DFT results

Q: What does PBEsol on HSE06 geometries give for a vacancy on the O sublattice adjacent to a substitutional La impurity at the Hf site in monoclinic HfO2 (charge -2, spin 1/2, on the O site with 3 Hf at a mean 2.08 Å, about C1 symmetry)?
A: The net spin on all the Hf atoms is 0.60 electrons, the net spin on all the La atoms is 0.04 electrons and the net spin on all the O atoms is 0.36 electrons.

Task: estimate the PBEsol on HSE06 geometries result for a vacancy of Hf in HfZrO4 (space group Pc) (polar orthorhombic phase, Hf and Zr in alternate (001) planes, charge -1, spin 1/2, about C1 symmetry) (remark: the state is in doubt).
Answer: net spin on all the Hf atoms 0.01 electrons, net spin on all the O atoms 0.99 electrons and net spin on all the Zr atoms 0.00 electrons